We ran EAM (force field) on FePt4Pd4 [#139] and found that its elastic constant C44 is 93.65 GPa, its Poisson's ratio (Hill average) is 0.380, its longitudinal speed of sound in a polycrystal is 4.688 km/s, its transverse speed of sound in a polycrystal is 2.060 km/s and its elastic Debye temperature is 285.3 K.
When Co3Pd2 [#156] is calculated with EAM (force field), the elastic constant C44 is 49.98 GPa and the Poisson's ratio (Hill average) is 0.356.
We ran SevenNet-0 (machine-learned potential) on ordered Mg0.8Zn0.2Y [#123] and found that its elastic constant C44 is 19.29 GPa and its Poisson's ratio (Hill average) is 0.348.
When Sr3Bi2 [#148] is calculated with PET-OMat-S (machine-learned potential), the elastic constant C44 is 15.15 GPa and the Poisson's ratio (Hill average) is 0.248.
We ran PET-OMat-S+D3(BJ) (machine-learned potential) on BaVF6 [#148] (remark: doubtful: the cell is unstable against strain in DFT) and found that its elastic constant C44 is 14.43 GPa, its Poisson's ratio (Hill average) is 0.295, its longitudinal speed of sound in a polycrystal is 4.039 km/s, its transverse speed of sound in a polycrystal is 2.177 km/s and its elastic Debye temperature is 297.9 K.
When HfNb7Al2C6 [#156] is calculated with PET-OMat-S (machine-learned potential), the elastic constant C44 is 145.4 GPa and the Poisson's ratio (Hill average) is 0.229.
When Hf2CuGa2 [#127] is calculated with PBEsol, the elastic constant C44 is 115.3 GPa, the Poisson's ratio (Hill average) is 0.275, the longitudinal speed of sound in a polycrystal is 4.588 km/s, the transverse speed of sound in a polycrystal is 2.558 km/s and the elastic Debye temperature is 331.6 K.
We ran EAM (force field) on AgCu6 [#148] and found that its elastic constant C44 is 34.40 GPa, its Poisson's ratio (Hill average) is 0.366, its longitudinal speed of sound in a polycrystal is 4.651 km/s, its transverse speed of sound in a polycrystal is 2.138 km/s and its elastic Debye temperature is 307.3 K.